Computed values

Calculations on the etch step (*GeCl)(*Si)2SiCl + Cl2(g) → (*Si)2SiCl2 + *GeCl2 (Cl2 breaking the Si-Ge dimer bond) on (2×1) Si0.5Ge0.5(100) with one chlorine atom chemisorbed on each atom of the surface dimers (reacting Si initially bonded to Cl (2.05 Å), Si (2.34 Å), Si (2.36 Å) and Ge (2.47 Å), breaking the 2.47 Å bond, cell area 1.22 nm²) with r2SCAN+rVV10 (remark: a state is metallic, and so sensitive to the k-mesh; one random arrangement of the alloy) yield a Si-Cl distance at the transition state (a bond that the reaction forms) of 2.54 Å, a Ge-Cl distance at the transition state (a bond that the reaction forms) of 3.50 Å, a TS bond distance of the Cl–Cl bond cleaved in the reaction of 2.36 Å, a silicon–germanium separation in the transition state for the bond that breaks of 2.57 Å and a lower bound on the magnitude of the TS imaginary frequency of 217 1/cm.
Calculations on the etch step (*C)3Si• + CH3Cl(g) → (*C)3SiCl + CH3(g) (the dangling bond taking Cl from CH3Cl) on 4H-SiC(0001) with a single hydrogen atom chemisorbed on each first-layer Si atom (supercell cross-section 0.98 nm²) with r2SCAN+rVV10 (remark: on the hexagonally stacked one of this polytype's two terraces) yield a Si-Cl distance at the transition state (a bond that the reaction forms) of 2.63 Å and a chlorine–carbon separation in the transition state for the bond that breaks of 1.91 Å.